Task: estimate the LAK on r²SCAN geometries result for an O atom (bonded to 2 In and 1 Ga; 3.18 Å from the defect) at an O vacancy (charge +2; the missing O was bonded to 1 In, 1 Ga and 1 Zn; nearest metals Ga at 2.1 Å, Zn at 2.1 Å, In at 2.3 Å, In at 3.7 Å and In at 3.8 Å) in amorphous 2:1:1 indium-gallium-zinc oxide (remark: such values missed their lab check; a learned potential made the glass).
Answer: ¹⁷O QCC (C_Q) 5.28 MHz

Task: estimate the HSE06 on r²SCAN geometries result for an O atom (bonded to 2 Ga and 1 Zn; 2.80 Å from the defect) at an O vacancy holding one H (charge +1; as H on metal; the missing O was bonded to 2 In and 1 Ga; nearest metals Ga at 1.8 Å, In at 2.3 Å, In at 2.4 Å, Ga at 3.3 Å and In at 3.4 Å) in low-density a-InGaZnO$_{4}$ model with ρ = 5.24 g·cm⁻³ (remark: such values missed their lab check; a learned potential made the glass).
Answer: ¹⁷O QCC (C_Q) 5.61 MHz

Q: What does LAK on r²SCAN geometries give for an O atom (bonded to 4 In; 3.27 Å from the defect) at interstitial H (charge -1; as a hydroxyl; nearest metals In at 2.3 Å, In at 2.5 Å, Zn at 2.5 Å, In at 2.6 Å and In at 2.8 Å) in amorphous 4:2:3 indium-gallium-zinc oxide (remark: such values missed their lab check; a learned potential made the glass; metals trap two of the electrons, and in HSE06 such forms are almost never as stable as charge +1)?
A: The ¹⁷O QCC (C_Q) is -1.74 MHz.

Q: What does r2SCAN meta-GGA give for an O atom (bonded to 3 Ga; 2.67 Å from the defect) at an O vacancy holding one H (charge -1; as H on metal; the missing O was bonded to 2 Ga and 2 Zn; nearest metals Ga at 1.1 Å, Ga at 1.7 Å, Zn at 2.5 Å, Ga at 3.2 Å and Zn at 3.4 Å) in a-GaZnO (Ga:Zn = 2:1) (remark: such values missed their lab check; a learned potential made the glass; metals trap two of the electrons, and in HSE06 such forms are almost never as stable as charge +1; includes a lasting rearrangement of the glass)?
A: The ¹⁷O QCC (C_Q) is 6.19 MHz and the electric-field-gradient (EFG) asymmetry η is 0.12.

Task: estimate the HSE06 on r²SCAN geometries result for an O atom (bonded to 2 Ga and 1 Zn; 3.23 Å from the defect) at interstitial H (charge -1; as a hydroxyl; nearest metals Zn at 2.4 Å, Ga at 2.4 Å, Zn at 2.6 Å, Ga at 2.9 Å and Zn at 3.2 Å) in amorphous In-Ga-Zn oxide (In:Ga:Zn = 1:3:6) (remark: such values missed their lab check; a learned potential made the glass; it may ionize in a larger cell; metals trap two of the electrons, and in HSE06 such forms are almost never as stable as charge +1).
Answer: ¹⁷O QCC (C_Q) 6.31 MHz

Task: estimate the HSE06 on r²SCAN geometries result for an O atom (bonded to 1 In and 2 Ga at 1.84 to 2.11 Å) in amorphous 1:3:2 indium-gallium-zinc oxide (quenched, defect-free, sample ID 5) (remark: such values missed their lab check; a learned potential made the glass).
Answer: ¹⁷O QCC (C_Q) 5.57 MHz

Q: What does HSE06 on r²SCAN geometries give for an O atom (bonded to 2 In, 1 Ga and 1 Zn; 3.24 Å from the defect) at an O vacancy holding two H (charge +2; as one H on metal and a hydroxyl; the missing O was bonded to 3 In; nearest metals In at 1.8 Å, In at 2.5 Å, In at 2.7 Å, Zn at 3.3 Å and In at 3.5 Å) in amorphous 3:1:1 indium-gallium-zinc oxide (remark: such values missed their lab check; a learned potential made the glass; the sign means little, as η is near 1)?
A: The ¹⁷O QCC (C_Q) is 2.62 MHz.

Q: What does HSE06 on r²SCAN geometries give for an O atom (bonded to 1 In and 2 Zn at 1.92 to 2.11 Å) in amorphous In-Zn oxide (In:Zn = 1:5) (defect-free, quenched sample 1) (remark: such values missed their lab check; a learned potential made the glass)?
A: The ¹⁷O QCC (C_Q) is 4.06 MHz.

Q: What does LAK on r²SCAN geometries give for an O atom (neighbours Ga at 1.84 Å (which has 4 O), In at 2.08 Å (5 O), In at 2.13 Å (5 O); 2.16 Å from the defect) at an O vacancy (charge +2; the missing O was bonded to 4 In; nearest metals In at 2.3 Å, In at 2.3 Å, In at 2.5 Å, In at 3.0 Å and In at 3.2 Å) in a-InGaO (In:Ga = 3:1) (remark: such values missed their lab check; a learned potential made the glass; includes a lasting rearrangement of the glass)?
A: The ¹⁷O QCC (C_Q) is 5.55 MHz and the electric-field-gradient (EFG) asymmetry η is 0.14.

Task: estimate the r2SCAN meta-GGA result for an O atom (bonded to 2 In and 2 Zn at 1.98 to 2.16 Å) in amorphous 2:1:3 indium-gallium-zinc oxide (quenched, defect-free, sample ID 1) (remark: such values missed their lab check; a learned potential made the glass).
Answer: ¹⁷O QCC (C_Q) 1.78 MHz and electric-field-gradient (EFG) asymmetry η 0.43

Task: estimate the r2SCAN meta-GGA result for an O atom (bonded to 1 In, 1 Ga and 2 Zn; to 1 In, 2 Ga and 1 Zn without the defect; 3.96 Å from the defect) at interstitial H (charge -1; as a hydroxyl; nearest metals Zn at 2.4 Å, Zn at 2.5 Å, In at 2.7 Å, Zn at 2.8 Å and Zn at 3.3 Å) in amorphous 1:1:2 indium-gallium-zinc oxide (remark: such values missed their lab check; a learned potential made the glass; metals trap two of the electrons, and in HSE06 such forms are almost never as stable as charge +1; includes a lasting rearrangement of the glass).
Answer: ¹⁷O QCC (C_Q) -2.39 MHz and electric-field-gradient (EFG) asymmetry η 0.51

Task: estimate the LAK on r²SCAN geometries result for an O atom (bonded to 1 In and 3 Zn at 1.96 to 2.20 Å) in amorphous 5:1:3 indium-gallium-zinc oxide (quenched, defect-free, sample ID 4) (remark: such values missed their lab check; a learned potential made the glass; the sign means little, as η is near 1).
Answer: ¹⁷O QCC (C_Q) 2.10 MHz

Q: What does r²SCAN with semicore states give for an O atom (bonded to 1 In, 1 Ga and 2 Zn at 1.81 to 2.17 Å) in amorphous 4:1:1 indium-gallium-zinc oxide (quenched, defect-free, sample ID 2) (remark: such values missed their lab check; a learned potential made the glass)?
A: The ¹⁷O QCC (C_Q) is 3.13 MHz.

Task: estimate the LAK on r²SCAN geometries result for an O atom (bonded to 3 In and 1 Ga; 3.07 Å from the defect) at interstitial H (charge -1; as a hydroxyl; nearest metals Zn at 2.5 Å, In at 2.6 Å, Ga at 2.6 Å, Zn at 2.6 Å and Zn at 2.7 Å) in amorphous 2:1:2 indium-gallium-zinc oxide (remark: such values missed their lab check; a learned potential made the glass; it may ionize in a larger cell; metals trap two of the electrons, and in HSE06 such forms are almost never as stable as charge +1).
Answer: ¹⁷O QCC (C_Q) -4.43 MHz

Q: What does LAK on r²SCAN geometries give for an O atom (bonded to 2 Ga and 1 Zn; 2.72 Å from the defect) at an O vacancy holding one H (charge +1; as H on metal; the missing O was bonded to 1 In, 1 Ga and 1 Zn; nearest metals Ga at 1.8 Å, In at 2.1 Å, Zn at 2.5 Å, Ga at 2.8 Å and Zn at 3.4 Å) in amorphous 1:2:1 indium-gallium-zinc oxide (remark: such values missed their lab check; a learned potential made the glass; the sign means little, as η is near 1)?
A: The ¹⁷O QCC (C_Q) is -2.71 MHz.

Q: What does HSE06 on r²SCAN geometries give for an O atom (bonded to 3 In at 2.01 to 2.17 Å) in amorphous 10:1:1 indium-gallium-zinc oxide (quenched, defect-free, sample ID 3) (remark: such values missed their lab check; a learned potential made the glass)?
A: The ¹⁷O QCC (C_Q) is 5.62 MHz.

Task: estimate the r2SCAN meta-GGA result for an O atom (bonded to 3 Ga; 3.74 Å from the defect) at interstitial H (charge -1; as a hydroxyl; nearest metals Ga at 2.3 Å, Zn at 2.8 Å, Ga at 3.0 Å, Ga at 3.1 Å and Ga at 3.1 Å) in amorphous Ga-Zn oxide (Ga:Zn = 5:1) (remark: such values missed their lab check; a learned potential made the glass; metals trap two of the electrons, and in HSE06 such forms are almost never as stable as charge +1).
Answer: ¹⁷O QCC (C_Q) 6.88 MHz and electric-field-gradient (EFG) asymmetry η 0.26

Q: What does HSE06 on r²SCAN geometries give for an O atom (neighbours Ga at 1.82 Å (which has 4 O), In at 2.11 Å (6 O), In at 2.21 Å (4 O); 2.77 Å from the defect) at interstitial H (charge -1; as H on metal; nearest metals In at 1.7 Å, Zn at 2.8 Å, In at 3.1 Å, Ga at 3.2 Å and Ga at 3.2 Å) in amorphous 3:2:1 indium-gallium-zinc oxide (remark: such values missed their lab check; a learned potential made the glass; usually not the lowest form at this charge; the sign means little, as η is near 1)?
A: The ¹⁷O QCC (C_Q) is -3.95 MHz and the electric-field-gradient (EFG) asymmetry η is 0.96.

Q: What does LAK on r²SCAN geometries give for an O atom (bonded to 1 Ga and 2 Zn; 2.97 Å from the defect) at interstitial H (charge -1; as a hydroxyl; nearest metals Zn at 2.3 Å, Ga at 2.3 Å, Ga at 2.5 Å, Ga at 3.2 Å and Zn at 3.3 Å) in a-GaZnO (Ga:Zn = 1:1) (remark: such values missed their lab check; a learned potential made the glass; it may ionize in a larger cell; metals trap two of the electrons, and in HSE06 such forms are almost never as stable as charge +1; includes a lasting rearrangement of the glass; the sign means little, as η is near 1)?
A: The ¹⁷O QCC (C_Q) is -3.80 MHz.

Q: What does r2SCAN meta-GGA give for an O atom (neighbours Zn at 1.95 Å (which has 4 O), In at 2.02 Å (5 O), In at 2.04 Å (4 O); 2.39 Å from the defect) at an O vacancy (charge +2; the missing O was bonded to 3 In and 1 Zn; nearest metals In at 2.3 Å, Zn at 2.5 Å, In at 2.7 Å, In at 3.2 Å and In at 3.3 Å) in a-InZnO (In:Zn = 1:2) (remark: such values missed their lab check; a learned potential made the glass)?
A: The ¹⁷O QCC (C_Q) is 5.50 MHz and the electric-field-gradient (EFG) asymmetry η is 0.44.

Task: estimate the LAK on r²SCAN geometries result for an O atom (bonded to 3 In and 1 Ga; 2.66 Å from the defect) at an O vacancy holding one H (charge +1; as H on metal; the missing O was bonded to 1 In and 3 Ga; nearest metals Ga at 1.8 Å, In at 2.0 Å, Ga at 2.5 Å, Ga at 2.7 Å and Ga at 3.0 Å) in a-InGaO (In:Ga = 1:1) (remark: such values missed their lab check; a learned potential made the glass).
Answer: ¹⁷O QCC (C_Q) 2.33 MHz